Crystal & Case & Functional & Remark & Result \\
\hline
dissociation of adsorbed SiHF$_{2}$ into adsorbed SiF$_{2}$ and H on Ru(0001) & - & harmonic transition-state theory on RPBE//rev-vdW-DF2 & - & log10 k$_{b}$ (s⁻¹ per site, unit coverages) at 300 °C 12.5 \\
AlCl₄(a) → AlCl₃(a) + Cl(a) on CoAl(110)-Al/Co & - & harmonic transition-state theory on optB88-vdW//rev-vdW-DF2 & the same calculation in rev-vdW-DF2 missed its lab check on barriers; the barrier may be too low, as DFT didn't follow the whole path & log10 k$_{b}$ (s⁻¹ per site, unit coverages) at 300 °C 9.1 \\
dissociation of adsorbed BHF$_{2}$ into adsorbed BF$_{2}$ and H on Ir(111) & - & harmonic transition-state theory on r2SCAN+rVV10//rev-vdW-DF2 & the same calculation in rev-vdW-DF2 missed its lab check on barriers; no saddle was found on the path; a reactant or product has no intact minimum & log10 k$_{b}$ (s⁻¹ per site, unit coverages) at 300 °C 2.1 \\
bond cleavage in CH$_{3}$C(O)CHC(CH$_{2}$)O* yielding CH$_{3}$CCHC(CH$_{2}$)O* and O* on the Co/Si-terminated (100) facet of CoSi decorated with Si adatoms at 15.4 nm⁻² & 1.17 nm² cell & harmonic transition-state theory on rev-vdW-DF2 & this method missed its lab check on clean surfaces' barriers; the surface itself rearranges; the layer rearranges into a higher form than its reference, and a lower one may exist & log10 k$_{b}$ (s⁻¹ per site, unit coverages) at 300 °C -0.9 \\
surface step Al(CH$_{3}$)$_{3}$Cl* + Rh(PF$_{3}$)$_{2}$* → Rh(CH$_{3}$)(PF$_{3}$)$_{2}$* + Al(CH$_{3}$)$_{2}$Cl* on the Al/Rh-terminated (110) face of RhAl & - & harmonic transition-state theory on optB88-vdW//rev-vdW-DF2 & the same calculation in rev-vdW-DF2 missed its lab check on barriers; only an estimate, as no saddle converged; further bonds break past the saddle & log10 k$_{b}$ (s⁻¹ per site, unit coverages) at 300 °C 1.0 \\
surface reaction CH$_{2}$OH(ads) → CH$_{2}$(ads) + OH(ads) on Mo/N-terminated β-Mo$_{2}$N(001) & - & harmonic transition-state theory on optB88-vdW//rev-vdW-DF2 & the same calculation in rev-vdW-DF2 missed its lab check on barriers & log10 k$_{b}$ (s⁻¹ per site, unit coverages) at 300 °C -0.3 \\
*MoCl$_{4}$ + *SiI$_{3}$ → *MoCl$_{3}$ + *SiClI$_{3}$ on Si-terminated tetragonal-phase MoSi$_{2}$(112) & - & harmonic transition-state theory on optB88-vdW//rev-vdW-DF2 & the same calculation in rev-vdW-DF2 missed its lab check on barriers; an adsorbate has partly split; the surface itself rearranges; further bonds break past the saddle & log10 k$_{b}$ (s⁻¹ per site, unit coverages) at 300 °C -5.5 \\
Al(CH₃)₃* + RuCl₂(CO)₃* → Al(CH₃)₃Cl* + RuCl(CO)₃* step on the (100) surface of RuAl with Al termination & - & harmonic transition-state theory on r2SCAN+rVV10//rev-vdW-DF2 & the same calculation in rev-vdW-DF2 missed its lab check on barriers; an adsorbate has partly split; no saddle, as the path falls straight to the products & log10 k$_{b}$ (s⁻¹ per site, unit coverages) at 300 °C 7.4 \\
the reaction Ni(tmeda)(CH3)Cl* → Ni(tmeda)Cl* + CH3* on Al/Ni-terminated NiAl(110) & tmeda: tetramethylethylenediamine & harmonic transition-state theory on optB88-vdW//rev-vdW-DF2 & the same calculation in rev-vdW-DF2 missed its lab check on barriers; the saddle has no imaginary mode on a rigid slab & log10 k$_{b}$ (s⁻¹ per site, unit coverages) at 300 °C 7.3 \\
SiBr$_{2}$Cl$_{2}$* → SiBrCl$_{2}$* + Br* on the Si-terminated Mo$_{5}$Si$_{3}$(110) surface & - & harmonic transition-state theory on RPBE//rev-vdW-DF2 & DFT didn't follow the whole path & log10 k$_{b}$ (s⁻¹ per site, unit coverages) at 300 °C -2.8; log10 of the reactive sticking probability at 300 °C -12.9 \\
dissociation of adsorbed CH$_{3}$CH$_{2}$CH$_{3}$ into adsorbed CH$_{3}$CH$_{2}$CH$_{2}$ and H on Mo(111) & - & harmonic transition-state theory on RPBE//rev-vdW-DF2 & - & log10 k$_{b}$ (s⁻¹ per site, unit coverages) at 300 °C 5.8; log10 of the reactive sticking probability at 300 °C -10.4 \\
the reaction BHOC(CF3)(CHC(CF3)(O))* → BOC(CF3)(CHC(CF3)(O))* + H* on Rh(111) & - & harmonic transition-state theory on r2SCAN+rVV10//rev-vdW-DF2 & the same calculation in rev-vdW-DF2 missed its lab check on barriers; the slab's lower magnetic state isn't used & log10 k$_{b}$ (s⁻¹ per site, unit coverages) at 300 °C 12.0 \\
the reaction RhF2* → RhF* + F* on Si-terminated MnP-type RhSi(011) (axes b < a < c) & - & harmonic transition-state theory on rev-vdW-DF2 & this method missed its lab check on barriers; a bond is so stretched that an adsorbate may be little more than its pieces; the barrier may be too low, as DFT didn't follow the whole path; no saddle, as the path falls straight to the products; a reactant or product has no intact minimum & log10 k$_{b}$ (s⁻¹ per site, unit coverages) at 300 °C -0.6 \\
surface reaction HCl(ads) → Cl(ads) + H(ads) on N/Ti-terminated TiN(100) & - & harmonic transition-state theory on RPBE//rev-vdW-DF2 & no saddle, as the path falls straight to the products; a reactant or product has no intact minimum & log10 k$_{b}$ (s⁻¹ per site, unit coverages) at 300 °C 3.2 \\
H$_{2}$O_ads + O_ads → 2 OH_ads over CoSi$_{2}$(111) with Si termination & - & harmonic transition-state theory on optB88-vdW//rev-vdW-DF2 & the same calculation in rev-vdW-DF2 missed its lab check on barriers; a lower minimum than the products' lies just after the saddle; no saddle, as the path falls straight to the products & log10 k$_{b}$ (s⁻¹ per site, unit coverages) at 300 °C 3.8 \\
SiI$_{2}$ transfer from adsorbed cyclo[CH(SiI$_{2}$)CHCHCHCH] to the Si-terminated C49-TiSi$_{2}$(021) surface (axes a < c < b) to leave adsorbed Cp & - & harmonic transition-state theory on r2SCAN+rVV10//rev-vdW-DF2 & the same calculation in rev-vdW-DF2 missed its lab check on barriers; an adsorbate has partly split & log10 k$_{b}$ (s⁻¹ per site, unit coverages) at 300 °C -0.2 \\